Simulation summary

compound & symmetry & case & functional & remark & substitution energy [eV] \\
\hline
PtCu3 & Pm-3m & Er substituting for Pt, 1 in 8 & DFT (PBEsol) & doubtful & 0.85 \\